Formula & Space group & System & Method & Remark & Result \\
\hline
AlGa3P4 & P-43m, cubic & point defect Mn_i, an ordered alloy & r2SCAN & a lower state may be missing & unpaired electron number in the q = +2 state 5; unpaired electron number in the q = +1 state 4; unpaired electron number in the q = 0 state 3; local magnetic moment on the Mn atom in charge state +2, within its PAW sphere 3.97 μ_B; local magnetic moment on the Mn atom in charge state +1, within its PAW sphere 3.51 μ_B; local magnetic moment on the Mn atom in charge state 0, within its PAW sphere 3.18 μ_B \\
tetragonal O3PbTi & - & point defect Re_Pb & r2SCAN & the spin is unsure & unpaired electron number in the q = +4 state 1; unpaired electron number in the q = +3 state 2; unpaired electron number in the q = +2 state 1; unpaired electron number in the q = +1 state 0.0; unpaired electron number in the q = -1 state 2; unpaired electron number in the q = -3 state 0.0 \\
Al4AsSb3 & P-43m, cubic & point defect Sn_As, an ordered alloy & r2SCAN+rVV10 & - & unpaired electron number in the q = 0 state 1; unpaired electron number in the q = -1 state 0.0; local magnetic moment on the Sn atom in charge state 0, within its PAW sphere 0.15 μ_B \\